C3GeMo3Sn in Amm2 by LDA -> computed band gap E_g 0.0 eV
SrZnSbH in P3m1 by r²SCAN -> computed min. direct gap 1.855 eV
La2Pt3Si in Pmm2 by SevenNet-l3i5 (machine-learned potential) -> E_f -1.1 eV per atom
Al5As2InN4 in R3 by PET-OMat-S (machine-learned potential) -> volume per atom 16 Å3/atom
titanium vanadium germanide TiVGe in I4/mmm by SevenNet-0 (machine-learned potential) -> E_f -0.6 eV per atom
Br2ClI3Li6 in P1 by GGA-PBEsol -> static dielectric constant ε_0 5
silver indium gallium oxide Ag2InGaO4 in P-3m1 by PBEsol on HSE06 bands with spin–orbit coupling -> μ_n (directional avg., T = 300 K) 280.9 cm² V⁻¹ s⁻¹, ab-plane electron mobility μ_e at T = 300 K 234.4 cm² V⁻¹ s⁻¹, c-axis electron mobility at 300 K 373.9 cm² V⁻¹ s⁻¹
intermetallic V3Pb in Pm-3n, at the lattice parameters of V3Pt by r²SCAN -> lowest q = 0 optical phonon frequency ν_opt (minus sign if imaginary) 90.70 1/cm
Cs2MoOF5 in I4mm, -3.6% biaxial strain in the (001) plane by r²SCAN -> lowest q = 0 optical phonon frequency ν_opt (minus sign if imaginary) 58.79 1/cm
Sc3HfZn4 in P4/mmm by vdW-DF3-opt1 -> density of electronic states g(E) within roughly 0.2 eV on either side of the Fermi level 0.918 states/eV per atom
intermetallic Zr4CdGa in I422 by OFR2 (remark: doubtful: it includes the strain energy of another functional's geometry) -> E_f -0.2 eV per atom
As2BiH3Sr3Zn3 in R3, external pressure of 2.5 GPa by mBEEF -> computed min. direct gap 1.365 eV
F5K2MoO in I4mm by BEEF-vdW (remark: without LO-TO splitting) -> maximum zone-center phonon frequency (no LO-TO splitting) 926 1/cm
intermetallic HfIrAu2 in P4/mmm by PET-OMAD-S (machine-learned potential) -> Voigt–Reuss–Hill shear modulus 69.93 GPa, Young's modulus (Voigt–Reuss–Hill average) 188.4 GPa, c11 286.7 GPa, c12 166.2 GPa, c13 170.8 GPa, c33 263.6 GPa
intermetallic Cr5Ru3 in P4/mmm by MACE-MPA-0 (machine-learned potential) (remark: doubtful: the cell is unstable against strain in DFT) -> c44 118.1 GPa, isotropic Poisson ratio (VRH) 0.312, polycrystalline longitudinal elastic wave velocity v_l 6.074 km s⁻¹, speed of sound (shear waves, polycrystal) 3.177 km s⁻¹, Debye temperature from elastic wave velocities 453.7 K
In2Ga2S3Se in Cm, +3% biaxial strain in the (100) plane by HSE06+D3(BJ) -> computed min. direct gap 1.183 eV, energy relative to the unstrained structure 14.21 meV/atom, avg. in-plane stress (+ = tension) 3.045 GPa
lanthanum palladium tin arsenide La2Pd2SnAs in P-6m2 by LAK (remark: doubtful: it includes the strain energy of another functional's geometry) -> E_f -1.1 eV per atom
Ga4Sb2SnTe in I-42m, external pressure of 8 GPa by HSE06 -> computed band gap E_g 1.2 eV
cesium zinc phosphide CsZn4P3 in P4/mmm, uniaxial [001] strain of +2.4%, laterally clamped by MACE-MPA-0 (machine-learned potential) -> energy relative to the unstrained structure 1.513 meV/atom, uniaxial stress (tension positive) 0.903 GPa
BaAgZn2Ga in Imm2 by r²SCAN -> lowest q = 0 optical phonon frequency ν_opt (minus sign if imaginary) 40.74 1/cm
intermetallic HfTiMnCo in P4mm by OFR2 -> computed band gap E_g 0.0 eV
intermetallic Li5Pd in P-62m, at the lattice parameters of Mg5Pd by r²SCAN -> lowest q = 0 optical phonon frequency ν_opt (minus sign if imaginary) 70.43 1/cm
As2MgO4 in C2/m by GGA-PBEsol -> directionally averaged hole effective mass (harmonic mean) 3.603 m_e, Voigt–Reuss–Hill shear modulus 27.65 GPa, Young's modulus (Voigt–Reuss–Hill average) 63.38 GPa, maximum zone-centre vibrational frequency of the computational cell 683.7 1/cm, isotropic Poisson ratio (VRH) 0.146, polycrystalline longitudinal elastic wave velocity v_l 4.095 km s⁻¹
AgCl (silver chloride) in P63mc by HSE06 -> computed band gap E_g 2.8 eV [experimental value: AgCl (Fm-3m): band gap = 3.2 eV (298 K)]